r2SCAN predicts that an atomically thin sheet of Ga$_8$TeSe$_3$S$_4$ has a hole effective mass (harmonic mean over directions) of 0.287 mₑ. PBEsol gives TiGeSi(010) (Fdd2) (10.8 Å thick layer) a nearest-neighbor distance averaged over all atoms of 2.563 Å, a separation of the film's two opposite outermost atomic planes of 8.842 Å and a smallest interatomic separation of 2.535 Å.